Within PBE, sudburyite (PdSb) in P63/mmc is found to have an average DOS within approximately ±0.2 eV of the Fermi level of 0.426 states/eV per atom and a mean Fermi velocity ⟨vF⟩ of 8.294 10⁵ m/s.